First-principles data

Task: estimate the r2SCAN on HSE06 geometries result for N_Si in diamond cubic Si (charge 0, spin 1/2, about C3v symmetry, nucleus: Si with 4 Si at 2.32 to 2.35 Å, 2.32 Å from the atom with the most spin, mean of 3 alike) (remark: the isotropic part lacks core polarization).
Answer: Fermi-contact hyperfine coupling a for silicon-29 7.09 MHz and axial component b of the ²⁹Si hyperfine tensor (A∥ = a + 2b) -1.18 MHz